DFT-PBE gives CdZn$_5$O$_6$ in Cm (+2% [100] uniaxial strain, lateral dimensions fixed) a hole mass (harmonic mean over directions) of 0.280 m_e, an energy relative to the unstrained cell of 2.537 meV/atom and a uniaxial stress, positive in tension of 3.382 GPa.
WC gives ordered In$_{0.2}$Ga$_{0.8}$P in Imm2 (+4.5% uniaxial deformation along [100]) a hole mass (harmonic mean over directions) of 0.163 m_e.
DFT-PBEsol gives Al$_3$P$_2$As in Cm a hole mass (harmonic mean over directions) of 0.411 m_e.
DFT-PBEsol gives CdSnGe$_2$O$_7$ in C2 ((001)-plane biaxial strain: -2.4%) a hole mass (harmonic mean over directions) of 2.371 m_e, an energy relative to the unstrained cell of 7.698 meV/atom and a mean in-plane stress, positive in tension of -3.851 GPa.
DFT (LDA) predicts that ordered Sc$_{0.5}$Ga$_{0.5}$N in P3m1 (sheared by +1.8% between the [11-20] and [0001] axes) has a hole mass (harmonic mean over directions) of 0.721 m_e.
MS2 gives Ba$_2$AlTaO$_6$ in P4/mmm (remark: doubtful) a hole mass (harmonic mean over directions) of 1.432 m_e.
DFT-PBE gives MgAl$_2$ZrO$_6$ in R32 a hole mass (harmonic mean over directions) of 0.866 m_e.
PBE+D3(BJ) predicts that ordered WS$_{1.2}$Se$_{0.8}$ in Cm ((001) biaxial strain, ε$_∥$ = -2.4%, ε$_⊥$ = 0) has a hole mass (harmonic mean over directions) of 0.708 m_e, an energy relative to the unstrained cell of 13.31 meV/atom and a mean in-plane stress, positive in tension of -5.025 GPa.
DFT-PBEsol gives ordered SrHf$_{0.5}$Ti$_{0.5}$O$_3$ in Amm2 (remark: doubtful) a hole mass (harmonic mean over directions) of 1.376 m_e.
DFT-PBEsol predicts that ordered Ga$_{0.75}$Al$_{0.25}$P$_{0.25}$As$_{0.75}$ in R3m ((0001) biaxial strain, ε$_∥$ = +2%, ε$_⊥$ = 0) has a hole mass (harmonic mean over directions) of 0.116 m_e, an energy relative to the unstrained cell of 9.262 meV/atom and a mean in-plane stress, positive in tension of 3.344 GPa.
PBEsol+D3(BJ) gives Li8S3O in Pm-3m (+0.75% biaxial strain in the (001) plane) (remark: doubtful) a hole mass (harmonic mean over directions) of 0.746 m_e.
PBEsol+D3(BJ) gives AlB$_3$N$_4$ in Imm2 (P = 1.5 GPa) (remark: doubtful) a hole mass (harmonic mean over directions) of 1.116 m_e.
RPBE gives Ga$_2$AlPAs$_2$ in Imm2 ((001)-plane biaxial strain: +0.5%) a hole mass (harmonic mean over directions) of 0.167 m_e, an energy relative to the unstrained cell of 0.406 meV/atom and a mean in-plane stress, positive in tension of 0.548 GPa.
PBEsol+D3(BJ) gives AsI$_3$ in R-3 (-0.8% uniaxial deformation along [1-100]) (remark: doubtful) a hole mass (harmonic mean over directions) of 1.100 m_e.
PBE+D3(BJ) predicts that ordered W$_{0.75}$Mo$_{0.25}$Se$_{1.5}$Te$_{0.5}$ in Pmm2 (-2% uniaxial deformation along [001]) (remark: doubtful) has a hole mass (harmonic mean over directions) of 0.657 m_e.
optB88-vdW predicts that AuTeI in P2$_1$/c (remark: doubtful) has a hole mass (harmonic mean over directions) of 0.893 m_e.